DFT results

1. monoclinic Ru2GeSi [No. 4], uniaxial [010] strain of -1.5%: PET-OMat-S (machine-learned potential) E_strained − E_unstrained 1.484 meV atom⁻¹, σ (uniaxial, tension positive) -2.302 GPa